First-principles data

evGW0@r2SCAN gives Ga₂Si₄O₁₁ (P1̄, No. 2) a calculated band gap of 7.1 eV.
hybrid DFT (HSE06) gives SnSi₃C₂Ge₂ (Pmm2, No. 25) a calculated band gap of 0.0 eV.
DFT (r2SCAN) gives CdO (R3m, No. 160) (remark: doubtful: the gap is so narrow that the bands may be crossed or inverted) a calculated band gap of 0.1 eV. Measurements on CdO (Fm-3m) find an optical gap of 2.5 eV (direct).
hybrid DFT (HSE06) predicts that LiSr2AgP2 (P-6m2) has a calculated band gap of 1.3 eV.